Computed values

amorphous InGaZnO4 (cooled at 3 K/ps), In atom (bonded to 6 O; 3.88 Å from the defect) at an O vacancy (charge 0; the missing O was bonded to 1 Ga and 2 Zn; nearest metals Ga at 1.4 Å, Zn at 1.8 Å, Zn at 1.9 Å, Ga at 2.9 Å and Ga at 3.0 Å) | DFT-r2SCAN (remark: such values missed their lab check, which had only other elements; a learned potential made the glass) | ¹¹⁵In nuclear quadrupole coupling constant (C_Q) 186 MHz | η (EFG) 0.81